* aqueous cleavage of the Si-Si bond of SiH3-SiH3 (a cluster model of silicon) by water, 3 further explicit waters, in pure water, direct path with no adduct: ωB97M-V/SMD//B3LYP-D4 (remark: this method missed its lab check) ΔG‡ component at 25 °C from the electronic energy in vacuum 170.5 kJ/mol, continuum solvation contribution to the Gibbs energy of activation at 25 °C -75.8 kJ/mol, ZPE correction to the activation free energy at 25 °C -0.8 kJ/mol, thermal enthalpy contribution to ΔG‡ at 25 °C -1.5 kJ/mol, entropy correction (-TΔS) to the Gibbs activation energy at 25 °C 39.6 kJ/mol
* interstitial O in amorphous In-Zn-O with an In/Zn atomic ratio of 2/1, at a site where it rests at charge 0 as a peroxide ion, with O bonded to Zn at 2.03 Å, In at 2.18 Å, Zn at 2.44 Å, and O bonded to Zn at 2.09 Å, In at 2.28 Å, In at 2.56 Å: HSE06 (remark: a learned potential made the glass; not checked against measurements, and a related check on crystals missed; one site in one model) (0/2−) charge transition level above the VBM 1.64 eV